Computed values

Si(100)-(2×1):H with one H per dimer atom, etch step (*Si)2(*SiH)SiI + I2(g) → (*Si)(*SiH)SiI2 + *SiI (I2 breaking the Si-Si back bond), 1.18 nm² cell | r2SCAN+rVV10 | zero-point correction to the activation barrier (from the adsorbed state) 0.01 eV | zero-point correction to the transition-state energy (relative to the separated reactants) 0.00 eV | zero-point correction to the adsorption energy before reaction -0.01 eV | zero-point correction to the reaction energy (from the separated reactants to the product) 0.00 eV